{"compound": "MoOCl₄ adsorbed on non-crystalline SiO₂ after drying, with strained, exposed Si atoms and 1.4 free OH per square nanometre", "system": "molecularly adsorbed at 0.69 per nm²", "method": "r2SCAN+rVV10", "remark": "this method missed its lab check; one small patch, and a learned potential made the glass; the surface is metastable, as it has a lower form; at best metastable, as a reacted form is lower in r2SCAN+rVV10", "adsorption energy (negative if bound) [eV]": -0.88}
{"compound": "MeSO3H adsorbed on amorphous Al2O3 with 7.2 OH per nm²", "system": "molecularly adsorbed at 0.90 per nm²", "method": "r2SCAN+rVV10", "remark": "not checked against measurements; one small patch, and a learned potential made the glass; the surface is metastable, as it has a lower form; at best metastable, as a reacted form is lower in r2SCAN+rVV10", "adsorption energy (negative if bound) [eV]": -1.47}
{"compound": "Mo(111) with adsorbed AlBr", "method": "rev-vdW-DF2", "remark": "this method missed its lab check; some starts fell apart, so it may be short-lived", "adsorption energy (negative if bound) [eV]": -3.64, "formation energy (against Al(s), HBr(g) and H2(g)) [eV]": -3.26}
{"compound": "Ru(101̄5) with adsorbed CH₃OH", "method": "rev-vdW-DF2", "remark": "this method missed its lab check", "adsorption energy (negative if bound) [eV]": -1.02, "formation energy (against CH4(g), H2O(g) and H2(g)) [eV]": 0.15}
{"compound": "AlMe3 adsorbed on hydroxylated monoclinic HfO2(001), with 7.6 bridging OH per nm²", "system": "molecularly adsorbed at 0.95 per nm²", "method": "r2SCAN+rVV10", "remark": "not checked against measurements; counts from the monomer, though the vapour can be largely dimers", "adsorption energy (negative if bound) [eV]": -1.81}
{"compound": "SF₆ on a β-Si₃N₄(0001) substrate with OH and NH areal densities of 6.0 and 6.0 nm⁻², respectively", "system": "molecularly adsorbed at 0.67 per nm²", "method": "rev-vdW-DF2//r2SCAN+rVV10", "remark": "not checked against measurements; the surface is metastable, as it has a lower form", "adsorption energy (negative if bound) [eV]": -0.19}
{"compound": "adsorbed CH₄ on the clean (001) surface of C54-TiSi₂", "system": "molecularly adsorbed at 0.64 per nm²", "method": "optB88-vdW", "remark": "not checked against measurements; the thin slab distorts; the surface is metastable, as it has a lower form", "adsorption energy (negative if bound) [eV]": -0.31}
{"compound": "HCl adsorbed on bare IrO2(110)", "system": "coverage 0.83 per nm², intact", "method": "rev-vdW-DF2", "remark": "the same calculation in r2SCAN+rVV10 missed its lab check; the search probably missed a loosely bound state; distant slab atoms move, so it may depend on the cell's size; the thin slab distorts; at best metastable, as a reacted form is lower in r2SCAN+rVV10; a bond of the surface opens", "adsorption energy (negative if bound) [eV]": 2.66}
{"compound": "N₂ surface species on a TaSi₂(101̄2) slab with silicon termination", "method": "optB88-vdW//rev-vdW-DF2", "remark": "the same calculation in rev-vdW-DF2 missed its lab check", "adsorption energy (negative if bound) [eV]": -0.39, "formation energy (against NH3(g) and H2(g)) [eV]": 1.16}
{"compound": "Rh(111) with adsorbed HF", "method": "r2SCAN+rVV10//rev-vdW-DF2", "remark": "the same calculation in rev-vdW-DF2 missed its lab check; the slab's lower magnetic state isn't used", "adsorption energy (negative if bound) [eV]": -0.25}
{"compound": "hexafluorobutadiene adsorbed on Si(111), with one CH3 on each top Si atom", "system": "molecularly adsorbed at 0.87 per nm²", "method": "ωB97M-V//r2SCAN+rVV10", "remark": "not checked against measurements", "adsorption energy (negative if bound) [eV]": -0.37}
{"compound": "H₂O on monoclinic ZrO₂(001) after fluorination to 7.5 bridging F per square nanometre", "system": "molecularly adsorbed at 0.93 per nm²", "method": "HSE06-D3//r2SCAN+rVV10", "remark": "not checked against measurements", "adsorption energy (negative if bound) [eV]": -1.15}
{"compound": "MeSO3H adsorbed on 4H-SiC(0001), with one OH on each top Si atom", "system": "molecularly adsorbed at 1.02 per nm²", "method": "r2SCAN+rVV10", "remark": "not checked against measurements; an idealized termination", "adsorption energy (negative if bound) [eV]": -0.80}
{"compound": "HF adsorbed on the clean β-Mo₂N(001) surface", "system": "molecularly adsorbed at 0.69 per nm²", "method": "RPBE", "remark": "the same calculation in r2SCAN+rVV10 missed its lab check; the surface is metastable, as it has a lower form", "adsorption energy (negative if bound) [eV]": -0.20}
{"compound": "PhSH adsorbed on bare W(110)", "system": "molecularly adsorbed at 0.88 per nm²", "method": "vdW-DF2", "remark": "the same calculation in r2SCAN+rVV10 missed its lab check; at best metastable, as a reacted form is lower in r2SCAN+rVV10", "adsorption energy (negative if bound) [eV]": -1.01}
{"compound": "HF on a suspended single layer of MoSe₂", "system": "molecularly adsorbed at 0.66 per nm²", "method": "r2SCAN+rVV10 in VASP", "remark": "not checked against measurements", "adsorption energy (negative if bound) [eV]": -0.16}
{"compound": "BF₃ on rutile TiO₂(110) with a fluorinated surface of 5.2 terminal and 5.2 bridging F per nm²", "system": "molecularly adsorbed at 0.87 per nm²", "method": "HSE06-D3//r2SCAN+rVV10", "remark": "not checked against measurements; depends on the slab's thickness; the surface is metastable, as it has a lower form", "adsorption energy (negative if bound) [eV]": -0.27}
{"compound": "RhCl3 adsorbed on Si-terminated MnP-type RhSi(011) (axes b < a < c) precovered with 3.8 N(CH3)2 per nm²", "system": "cell cross-section 1.58 nm^2", "method": "r2SCAN+rVV10//rev-vdW-DF2", "remark": "the same calculation in rev-vdW-DF2 missed its lab check on clean surfaces; the layer rearranges into a higher form than its reference, and a lower one may exist; an adsorbed state may be short-lived; it may split as it lands", "adsorption energy (negative if bound) [eV]": -4.61, "change in adsorption energy from the clean surface (positive if weaker) [eV]": 0.36}